Task: estimate the WC result for HfAg (P2_1/m).
Answer: DOS within ~0.2 eV of E_F 1.106 states/eV per atom and ⟨v_F⟩ 2.320 10⁵ m/s

Q: What does optB86b-vdW give for CoNiCuSn2 (P3m1)?
A: The DOS within ~0.2 eV of E_F is 0.585 states/eV per atom.